{"formula": "B on Si's site with added H near the interface of amorphous SiO2 on amorphous InGaZnO4 (model 2)", "case": "3.0 Å into the amorphous SiO2 from interface 1", "xc": "HSE", "remark": "one site in one model; includes a wider rearrangement of the stack; not checked against measurements", "binding energy (positive if bound) relative to interstitial H 5.0 Å into the amorphous SiO2, Fermi level at mid-gap of amorphous InGaZnO4 [eV]": 1.87, "H dissociation energy to interstitial H 5.0 Å into a-SiO2, E_F at the CBM of a-InGaZnO4 [eV]": 1.87}